{"formula": "aqueous cleavage of the Si-O bond of Si(OH)3-OB(OH)3⁻ (a cluster model of borosilicate glass) by HF with H3PO4", "case": "3 further explicit waters, etchant at 1 mol/L, its parts already together, associative path", "xc": "ωB97M-V/SMD//B3LYP-D4", "remark": "this method missed its lab check", "effective activation Gibbs energy at 25 °C (maximum rise above the lowest preceding minimum, reactants included) [kJ/mol]": 53.8, "per-bond log10 TST rate (rate in s⁻¹) for 1 M preassociated etchant at T = 25 °C": 3.4}
{"formula": "gallium zinc oxide (amorphous, 5 Ga per 1 Zn)", "case": "O atom (bonded to 4 Ga; 3.88 Å from the defect) at an O vacancy holding two H (charge 0; as two H on metals; the missing O was bonded to 3 Ga; nearest metals Ga at 1.8 Å, Ga at 2.1 Å, Ga at 2.2 Å, Ga at 3.1 Å and Zn at 3.4 Å)", "xc": "HSE06 on r²SCAN geometries", "remark": "such values missed their lab check; a learned potential made the glass", "C_Q (e²qQ/h) of ¹⁷O [MHz]": -1.64}